First-principles data

Calculations on Ag2HF3 (#2) with r²SCAN + spin-orbit coupling yield a valence spin splitting of 0.00 meV, a valence spin splitting coefficient α of 0.00 eV Å, a conduction spin splitting of 0.00 meV and a conduction spin splitting coefficient α of 0.00 eV Å.
With r²SCAN + spin-orbit coupling, we obtain for PbCdF6 (#148) a valence spin splitting of 0.00 meV, a valence spin splitting coefficient α of 0.00 eV Å, a conduction spin splitting of 0.00 meV and a conduction spin splitting coefficient α of 0.00 eV Å.
With r²SCAN + spin-orbit coupling, we obtain for K3TiO3(NH2) (#2) a valence spin splitting of 0.00 meV, a valence spin splitting coefficient α of 0.00 eV Å, a conduction spin splitting of 0.00 meV and a conduction spin splitting coefficient α of 0.00 eV Å.
With r²SCAN + spin-orbit coupling, we obtain for TlCuZrSe3 (#63) a valence spin splitting of 0.00 meV, a valence spin splitting coefficient α of 0.00 eV Å, a conduction spin splitting of 0.00 meV and a conduction spin splitting coefficient α of 0.00 eV Å.
With r²SCAN + spin-orbit coupling, we obtain for SrCaMgSbP (#36) a valence spin splitting of 27 meV, a valence spin splitting coefficient α of 0.67 eV Å and a conduction spin splitting of 0.00 meV.
With r²SCAN + spin-orbit coupling, we obtain for K2TiS3 (C2/c) a valence spin splitting of 0.00 meV, a valence spin splitting coefficient α of 0.00 eV Å, a conduction spin splitting of 0.00 meV and a conduction spin splitting coefficient α of 0.00 eV Å.
Calculations on La3InO6 (Cmc21) with r²SCAN + spin-orbit coupling yield a valence spin splitting of 55 meV and a conduction spin splitting of 0.00 meV.
Calculations on PbVSbO6 (#149) with r²SCAN + spin-orbit coupling yield a valence spin splitting of 0.00 meV and a conduction spin splitting of 0.00 meV.
With r²SCAN + spin-orbit coupling, we obtain for AgZn2F5 (#63) a valence spin splitting of 0.00 meV, a valence spin splitting coefficient α of 0.00 eV Å, a conduction spin splitting of 0.00 meV and a conduction spin splitting coefficient α of 0.00 eV Å.
Calculations on RuMo2Se4 (#2) with r²SCAN + spin-orbit coupling yield a valence spin splitting of 0.00 meV, a valence spin splitting coefficient α of 0.00 eV Å, a conduction spin splitting of 0.00 meV and a conduction spin splitting coefficient α of 0.00 eV Å.
Calculations on RbGaSn2F8 (P-1) with r²SCAN + spin-orbit coupling yield a valence spin splitting of 0.00 meV, a valence spin splitting coefficient α of 0.00 eV Å, a conduction spin splitting of 0.00 meV and a conduction spin splitting coefficient α of 0.00 eV Å.
With r²SCAN + spin-orbit coupling, we obtain for NaAgS5 (P2/c) a valence spin splitting of 0.00 meV, a valence spin splitting coefficient α of 0.00 eV Å, a conduction spin splitting of 0.00 meV and a conduction spin splitting coefficient α of 0.00 eV Å.